compound	method	remark	reaction enthalpy at 298 K [kJ/mol]	reaction entropy at 298 K and 1 bar [J/(mol K)]
gas-phase reaction Hf(NMe2)3(NiPr2) → Hf(NHiPr)(NMe2)3 + propene	PBE0-D3(BJ)	not checked against measurements	80.0	197